First-principles data

According to r2SCAN with independent particles and HSE06's gap, SrTiO3 (strontium titanium oxide) [No. 38] has an Abbe value of 19.7, a difference in optical absorption threshold between polarizations of 0.06 eV, an independent-particle electronic dielectric constant of 4.89, a theoretical maximum solar cell efficiency for a film 500 nm thick of 0.1 % and an absorption coefficient at 589 nm of 0.00 per μm. Experimentally, SrTiO3 (Pm-3m) has an electronic permittivity of 6.2 (from n squared).
At the r2SCAN meta-GGA level, CdZnTeSe [R3m] shows a lattice thermal conductivity along the most conductive direction at 300 K (BTE, r2SCAN) of 7.25 W/m-K.
At the HSE06 hybrid DFT level, ZrSnTe4 (zirconium tin telluride) [No. 36] shows a calculated electronic band gap of 0.50 eV.
According to r2SCAN, with independent particles, rock-salt YAs has an extinction coefficient k of the film at 193 nm of 2.06 and an optical constant n of the film at a wavelength of 193 nm of 1.74.
At the r2SCAN meta-GGA level, InGa2Te3 [C2/m] shows an ε_∞ (r2SCAN) of 12.34.
According to r2SCAN meta-GGA, MgZrF6 (magnesium zirconium fluoride) [No. 149] has a net spin moment of 0.00 μB per atom.
According to G0W0 with the Bethe-Salpeter equation (from r2SCAN), CaSn2O4 [Imma] has a lowest zero-momentum exciton energy E_X (G0W0/BSE) of 2.75 eV and a calculated exciton binding energy included in the optical gap of 0.43 eV.
At the r2SCAN meta-GGA level, Nb8V intermetallic [No. 139] shows a largest atom-resolved magnetic moment of 1.51 μB, a J_s of 0.00 T, an abs(P(E_F)) of 0.00 % and an energy of the lowest non-ferromagnetic order relative to the ferromagnetic state of -40 meV per magnetic atom.
According to r2SCAN meta-GGA, the (110) surface of ScHfSi2 [Amm2] has an electron work function of 4.10 eV.
At the perturbation theory (r2SCAN) level, Mg2Si (magnesium silicide) [No. 225] shows an AMSET input high-frequency relative permittivity of 12.7.
According to AMSET without the carriers' screening of phonons (r2SCAN's bands fitted to HSE06's, with spin-orbit coupling), MgZnS2 (magnesium zinc sulfide) [No. 115] has a hole mobility at 600 K (AMSET) of 5 cm2/V·s, an AMSET-calculated p-type power factor maximized over carrier concentration at 600 K of 13.1 μW/(cm K²), an AMSET thermopower at 600 K for 10¹⁹ cm⁻³ hole doping of 518 uV/K, a p-type zT_max at 600 K for an assumed κ_lat of 0.50, a hole mobility μ_h at 600 K along the second-highest-mobility axis (AMSET) of 5 cm2/V·s and a hole POP scattering rate at 600 K (undoped crystal) of 270.0 per ps.
According to r2SCAN meta-GGA, LaAl [Cmcm] has a mass density of 5.19 g/cm3, an energy above the convex hull of competing phases of -20 meV/atom, an atomisation energy per atom of 4.23 eV/atom and a DOS at E_F of 0.35 per eV per atom. Measurements on it find a density of 5.145 g/cm³ (X-ray density).
According to r2SCAN+rVV10, with independent particles, SrRhBi intermetallic [No. 14] has an extinction coefficient k of the film at 365 nm of 2.01 and an optical constant n of the film at a wavelength of 365 nm of 2.14.
According to r2SCAN+rVV10, Ac3Mg2Zn9 intermetallic [No. 71] has a V/N of 21.4 Å^3/atom.
At the r2SCAN meta-GGA level, Zr2GeTe [P63/mmc] shows a mass density of 6.99 g/cm3, an energy above the convex hull of competing phases of -22 meV/atom, an atomisation energy per atom of 5.39 eV/atom and a DOS at E_F of 0.29 per eV per atom.
At the r2SCAN+U level, NaMnO2 [Pmmn] shows a MFP above which phonons contribute half of κ_L at 300 K from the Boltzmann transport equation with r²SCAN+U of 14.8 nm and a 4-phonon to total scattering rate ratio τ_4ph⁻¹/τ_tot⁻¹ for heat-carrying modes (phonon BTE, r2SCAN+U, 300 K) of 18.0 %.
According to r2SCANh, chalcopyrite AgAlSe2 [I-42d] (remark: without LO-TO splitting) has a maximum zone-center phonon frequency (no LO-TO splitting) of 365 1/cm.
According to derived from AMSET without the carriers' screening of phonons (r2SCAN's bands fitted to HSE06's, with spin-orbit coupling), and from the phonons' Boltzmann equation (r2SCAN+rVV10), NaBeSb (sodium beryllium antimonide) [No. 194] has a maximum p-type thermoelectric figure of merit at 900 K (κ_L scaled from 300 K) of 0.521.
According to r2SCAN meta-GGA, CaV2O6 (calcium vanadium oxide) [No. 12] has a V/N of 12.3 Å^3/atom.
According to r2SCAN+rVV10, In7GeIrO8 [No. 216] has a net spin moment of 0.00 μB per atom.
According to r2SCAN meta-GGA, YZr4Ru5 intermetallic [No. 123] has a r2SCAN electron-phonon resistivity at 300 K in the lowest-resistivity direction, including any SOC correction of 5.66 μΩ·cm.
At the r2SCAN meta-GGA level, Ba3La4O9 (barium lanthanum oxide) [No. 146] shows an ε_∞ (r2SCAN) of 3.96.
According to GGA-PBEsol, a (110)-oriented surface of UMn intermetallic [No. 227] has a surface energy of 2.42 J m-2.
According to optB86b-vdW, Hf3Te2 [I4/mmm] has a V/N of 24.5 Å^3/atom.